First-principles data

HISS run on Ge1 Pt2 Pu2 (space group P4/mbm, #127) (remark: not the ground state) finished: density of states within about 0.2 eV of the Fermi energy = 0.386 states/eV per atom, spin polarization near the Fermi level = 25.34 %, max. atomic spin moment ms = 4.715 Bohr magnetons
DFT-r2SCAN run on Co2N (space group P-31m) finished: density of states within about 0.2 eV of the Fermi energy = 0.914 states/eV per atom